First-principles data

1. rhombohedral Ca2PI (R-3m): r²SCAN least direct gap in r2SCAN, from whose bands the model starts 2.21 eV